Computed values

TiMn2O6 (space group P-31m)
functional: PBEsol+DMFT
remark: not the ground state
largest lasting moment of a d shell in the paramagnet: 2.895 μB
largest instantaneous moment of a d shell: 3.106 μB

FeCoSi (space group Pnma), Ir substituting for Co, 25% Ir
functional: PBEsol+DMFT
largest lasting moment of a d shell in the paramagnet: 1.389 μB
largest instantaneous moment of a d shell: 2.090 μB

Li2MgRuO4 (space group P2/m), neutral O vacancy (V_{O}) (next to 3 Li, 1 Mg and 2 Ru), cell size N_atoms = 32
functional: PBEsol+DMFT
largest lasting moment of a d shell in the paramagnet: 1.715 μB
largest instantaneous moment of a d shell: 2.117 μB

MnPd12Sb3 (space group P4/mmm), neutral Pd vacancy (V_{Pd}) (site 2 of 5), cell size N_atoms = 32
functional: PBEsol+DMFT
largest lasting moment of a d shell in the paramagnet: 4.083 μB
largest instantaneous moment of a d shell: 4.154 μB